A Ga atom (bonded to 4 O at 1.82 to 1.92 Å) in amorphous InGaZnO4 (non-defective cell, melt-quench realization 5) was studied in DFT-r2SCAN (remark: such values missed their lab check; a learned potential made the glass), where its quadrupole coupling C_Q of ⁷¹Ga equals -19.2 MHz and its field-gradient asymmetry η equals 0.65.